DFT results

Crystal  Symmetry  Case  Functional  Result
tetragonal ordered Ta0.5Nb0.5Al3  #123  superlattice period 1 + 1  LDA  density of states N(E) averaged over approximately E_F ± 0.4 eV 0.179 states/eV per atom
orthorhombic ZrRhPdAg  #47  -  r²SCAN  density of states N(E) averaged over approximately E_F ± 0.4 eV 0.308 states/eV per atom
rhombohedral Hf2InN  #166  -  GGA-PBEsol  density of states N(E) averaged over approximately E_F ± 0.4 eV 0.364 states/eV per atom
triclinic SrCaAgMg  #2  superlattice period 2 + 2  HSE  density of states N(E) averaged over approximately E_F ± 0.4 eV 0.635 states/eV per atom
L10 VIr  P4/mmm  -  vdW-DF-C09  density of states N(E) averaged over approximately E_F ± 0.4 eV 1.081 states/eV per atom
tetragonal TaSbRh6  #123  superlattice period 2 + 2  r²SCAN  density of states N(E) averaged over approximately E_F ± 0.4 eV 0.610 states/eV per atom
orthorhombic MnFeIr4Co2  #47  superlattice period 1 + 1  vdW-DF-C09  density of states N(E) averaged over approximately E_F ± 0.4 eV 1.220 states/eV per atom; spin polarization ratio near the Fermi energy 21.83 %; max. atomic spin moment m_s 2.255 μB
tetragonal TaMo3  #123  -  optB86b-vdW  density of states N(E) averaged over approximately E_F ± 0.4 eV 0.527 states/eV per atom
HfFeIr2Co2Al2  P-4m2  -  HSE  density of states N(E) averaged over approximately E_F ± 0.4 eV 0.146 states/eV per atom; spin polarization ratio near the Fermi energy 97.63 %; max. atomic spin moment m_s 3.461 μB
Sn2Bi2Te3Se3  Pm  1 + 1 superlattice  LDA  density of states N(E) averaged over approximately E_F ± 0.4 eV 0.416 states/eV per atom
Li2Cd2Ag  P4/m  1 + 1 superlattice  r²SCAN  density of states N(E) averaged over approximately E_F ± 0.4 eV 0.301 states/eV per atom
tetragonal Zr4CuP  #124  -  optB86b-vdW  density of states N(E) averaged over approximately E_F ± 0.4 eV 0.929 states/eV per atom
ZrTiTaVN2  Pmm2  1 + 1 superlattice  LDA  density of states N(E) averaged over approximately E_F ± 0.4 eV 0.526 states/eV per atom
rhombohedral Y5P  #166  -  N12  density of states N(E) averaged over approximately E_F ± 0.4 eV 1.315 states/eV per atom
Os2MnCoSn8  P422  1 + 1 superlattice  r²SCAN  density of states N(E) averaged over approximately E_F ± 0.4 eV 0.504 states/eV per atom; spin polarization ratio near the Fermi energy -29.93 %; max. atomic spin moment m_s 3.426 μB
tetragonal Ta6AgAu  #123  superlattice period 2 + 2  BEEF-vdW  density of states N(E) averaged over approximately E_F ± 0.4 eV 0.922 states/eV per atom
Zr6PtPd  Pm-3  -  HSE  density of states N(E) averaged over approximately E_F ± 0.4 eV 0.794 states/eV per atom
TaRu2In  Fm-3m  -  LDA  density of states N(E) averaged over approximately E_F ± 0.4 eV 0.287 states/eV per atom
CoSiGe  P4/mbm  1 + 1 superlattice  GGA-PBEsol  density of states N(E) averaged over approximately E_F ± 0.4 eV 0.400 states/eV per atom
monoclinic ZrSnS2TeSe  #6  superlattice period 2 + 2  vdW-DF2  density of states N(E) averaged over approximately E_F ± 0.4 eV 0.251 states/eV per atom
Nb3TaTiMo2  R-3m  2 + 2 superlattice  HSE  density of states N(E) averaged over approximately E_F ± 0.4 eV 0.792 states/eV per atom
orthorhombic Hf2Zr4Pt3Rh3  #47  superlattice period 1 + 1  GGA-PBEsol  density of states N(E) averaged over approximately E_F ± 0.4 eV 0.544 states/eV per atom
W2IrPt  Pmm2  1 + 1 superlattice  WC  density of states N(E) averaged over approximately E_F ± 0.4 eV 0.541 states/eV per atom
MgZrNi4  F-43m  -  GGA-PBEsol  density of states N(E) averaged over approximately E_F ± 0.4 eV 0.711 states/eV per atom; G_Hill 79.87 GPa; modulus of elasticity (Hill average) 207.1 GPa; elastic modulus C11 249.3 GPa; elastic modulus C12 129.4 GPa; elastic modulus C44 96.79 GPa